{"compound": "ZnPb2O2BrCl", "space_group": "Cm", "method": "r2SCAN+rVV10", "ΔE_f [eV atom⁻¹]": -1.5}
{"compound": "LaPdGa intermetallic", "space_group": "P-6m2", "method": "r2SCAN", "ΔE_f [eV atom⁻¹]": -0.9}
{"compound": "NiSrTeO6", "space_group": "P312", "method": "RPA@r2SCAN", "ΔE_f [eV atom⁻¹]": -1.6}
{"compound": "Cd3STe2", "space_group": "P63mc", "method": "r2SCAN", "ΔE_f [eV atom⁻¹]": -0.6}
{"compound": "CuSrAsF", "space_group": "P4/nmm", "method": "LDA", "remark": "doubtful: it includes the strain energy of another functional's geometry", "ΔE_f [eV atom⁻¹]": -1.9}
{"compound": "IrGa2", "space_group": "Fm-3m", "method": "vdW-DF-C09", "ΔE_f [eV atom⁻¹]": -0.3}
{"compound": "gallium aluminum germanide GaAl2Ge", "space_group": "R3m", "method": "TM", "remark": "doubtful: it includes the strain energy of another functional's geometry", "ΔE_f [eV atom⁻¹]": 0.1}
{"compound": "Mg2NiAu", "space_group": "Fm-3m", "method": "PBEsol", "ΔE_f [eV atom⁻¹]": -0.4}
{"compound": "MgSc2Ag intermetallic", "space_group": "Fm-3m", "method": "PBEsol", "ΔE_f [eV atom⁻¹]": -0.1}
{"compound": "RbK2ReO4", "space_group": "I-4", "method": "HSE06", "ΔE_f [eV atom⁻¹]": -1.7}
{"compound": "HfPdCuSn2 intermetallic", "space_group": "I-4m2", "method": "PBEsol", "ΔE_f [eV atom⁻¹]": -0.2}
{"compound": "Al4GaBN6", "space_group": "Cm", "method": "r2SCAN", "ΔE_f [eV atom⁻¹]": -1.3}